First-principles data

thenardite (Na2SO4) (Fddd), (001) surface, 12.3 Å film
functional: PET-OMat-S (machine-learned potential)
surface energy per unit area: 0.31 J/m2

AlB2-type ScB2 (P6/mmm), (10-11) surface, 10.7 Å film
functional: r2SCAN
remark: doubtful: it includes the strain energy of another functional's geometry
surface energy per unit area: 2.47 J/m2

In$_2$GaAlSb$_4$ (010) (Cm, #8), film 6.8 angstroms in thickness
functional: PET-OMAD-S+D3(BJ) (machine-learned potential)
surface energy per unit area: 0.73 J/m2

IrRhAl$_2$ (110) (P4/mmm, #123), film 10.5 angstroms in thickness
functional: PET-OMat-S (machine-learned potential)
surface energy per unit area: 1.76 J/m2

Ta$_2$ZrN$_3$ (10$\bar{1}$0) (P$\bar{6}$2m, #189), film 18.3 angstroms in thickness
functional: PBE
surface energy per unit area: 2.79 J/m2

AgSe (F-43m), (110) surface, 12.4 Å film
functional: PBEsol
surface energy per unit area: 0.33 J/m2

SnGeSSe (11$\bar{2}$0) (R3m, #160), film 6.0 angstroms in thickness
functional: PBEsol
surface energy per unit area: 0.42 J/m2

Nb2WVO8 (Cmm2), (010) surface, 6.8 Å film
functional: r2SCAN
remark: not the ground state
surface energy per unit area: 1.04 J/m2

In4GaSb5 (Imm2), (100) surface, 4.6 Å film
functional: PW91
remark: doubtful: it includes the strain energy of another functional's geometry
surface energy per unit area: 0.33 J/m2

LiSbTe2 (R-3m), (11-20) surface, 8.5 Å film
functional: LDA
remark: doubtful: it includes the strain energy of another functional's geometry
surface energy per unit area: 0.40 J/m2

AuZnGa (10$\bar{1}$0) (P$\bar{6}$2m, #189), film 12.5 angstroms in thickness
functional: r2SCAN
surface energy per unit area: 0.90 J/m2

Cd$_3$Hg$_2$Se$_5$ (100) (I$\bar{4}$m2, #119), film 4.3 angstroms in thickness
functional: PET-OMAD-S (machine-learned potential)
surface energy per unit area: 0.23 J/m2

quartz (silica) (P3$_2$21, #154), (0001) facet, film 10.9 angstroms in thickness
functional: PBEsol
surface energy per unit area: 2.38 J/m2
measured: SiO2 (quartz, P3121): mean surface energy 0.78 J/m² (powder)

MgZn$_5$O$_6$ (10$\bar{1}$0) (P31m, #157), film 4.9 angstroms in thickness
functional: rigid-ion Morse (force field)
surface energy per unit area: 1.28 J/m2

hcp rhodium (10$\bar{1}$1) (P6$_3$/mmc, #194), film 10.4 angstroms in thickness
functional: optB88-vdW
remark: doubtful: it includes the strain energy of another functional's geometry
surface energy per unit area: 2.37 J/m2

BaAgAs (11$\bar{2}$0) (P6$_3$/mmc, #194), film 6.8 angstroms in thickness
functional: PET-OMAD-S (machine-learned potential)
surface energy per unit area: 0.77 J/m2